First-principles data

Within GGA-PBEsol, La<sub>6</sub>NSe<sub>3</sub>S<sub>2</sub> (space group C2/m, No. 12) is found to have an average DOS within approximately ±0.4 eV of the Fermi level of 0.444 states/eV per atom.
Ru<sub>2</sub>Ir<sub>2</sub>Co (space group Immm, No. 71) was studied in PBEsol+DMFT, where its maximum long-time d-shell magnetic moment in the paramagnetic phase equals 0.413 μB, its maximum equal-time d-shell moment equals 1.571 μB and its mass enhancement m*/m equals 1.347.
Cd substituting for Al (next to 1 Al and 3 Te) in GaAl2Te3 (space group C2/m) (1 in 12) was studied in r²SCAN+D3(BJ) (remark: doubtful: the moment doesn't fit the electron count, so bands are partly filled on this k-mesh), where its calculated maximum bandgap in the neighbourhood of the Fermi energy equals 1.066 eV and its calculated highest occupied to lowest unoccupied eigenvalue gap equals 0.000 eV.
Within r²SCAN, La<sub>3</sub>YSn<sub>4</sub> (space group Cm, No. 8) is found to have a bulk modulus B of 61 GPa.
The (11-20) surface of TaVMoC2 (space group R3m) (7.6 Å film) was studied in GGA-PBEsol, where its WF equals 4.0 eV.
Sc<sub>2</sub>Pd<sub>3</sub>Al (space group P-3m1, No. 164) was studied in GGA-PBEsol, where its minimum optical phonon frequency ω<sub>min</sub> at the Γ point (imaginary modes negative) equals 41.95 cm^-1.
Within rSCAN, NaSnF<sub>2</sub>Br (space group P2<sub>1</sub>/m, No. 11) (remark: doubtful) is found to have a reciprocal of the direction-averaged inverse hole effective mass of 1.369 m_e.
Within HSE, Cd substituting for Cu in chalcopyrite CuGaSe2 (space group I-42d) (25% Cd) is found to have a calculated maximum bandgap in the neighbourhood of the Fermi energy of 0.946 eV and a calculated highest occupied to lowest unoccupied eigenvalue gap of 0.000 eV. Experimentally, undoped CuGaSe2 (chalcopyrite, I-42d) has a band gap of 1.7 eV.
Within GGA-PBEsol, Y<sub>2</sub>IrGa<sub>3</sub>(10-10) (space group P6<sub>3</sub>/mmc, No. 194) (4.7 Å thick) is found to have an average DOS within approximately ±0.2 eV of the Fermi level of 0.869 states/eV per atom.
HfNiGa(10-10) (space group P-62m, No. 189) (5.9 Å thick) was studied in r²SCAN, where its calculated bandgap energy equals 0.0 eV.
Within HSE12s, Fe<sub>3</sub>Co<sub>2</sub>Pt<sub>4</sub>Ni(110) (space group Pmm2, No. 25) (4.3 Å thick) is found to have a calculated bandgap energy of 0.0 eV.
Within vdW-DF3-opt2, a substitutional lead impurity at the tin site in In<sub>3</sub>Sn (space group P4/mmm, No. 123) (1 out of 8) is found to have an average DOS within approximately ±0.4 eV of the Fermi level of 0.479 states/eV per atom.
P substituting for S (8-fold site) in NpS2 (space group P4/nmm) (1 in 16) was studied in HSE, where its cell spin magnetic moment equals 30.99 μB and its largest local magnetic moment (spin contribution) equals 3.520 μB.
CeMnNi4 (space group F-43m) was studied in TASK (remark: doubtful), where its average DOS within approximately ±0.4 eV of the Fermi level equals 0.730 states/eV per atom, its spin polarization near E<sub>F</sub> equals -53.33 % and its largest local magnetic moment (spin contribution) equals 4.208 μB.
Ca<sub>4</sub>Se<sub>3</sub>(10-11) (space group R-3m, No. 166) (3.5 Å thick) was studied in GGA-PBEsol, where its E<sub>surf</sub> equals 0.7 J/m².
Hf8Ru2CoRh (space group I4/mmm) was studied in r²SCAN, where its average DOS within approximately ±0.4 eV of the Fermi level equals 0.815 states/eV per atom, its spin polarization near E<sub>F</sub> equals -4.45 %, its largest local magnetic moment (spin contribution) equals 1.482 μB and its mixing energy relative to Hf<sub>4</sub>RuRh and Hf<sub>4</sub>RuCo in the P4/mmm structure equals 0.994 meV/atom.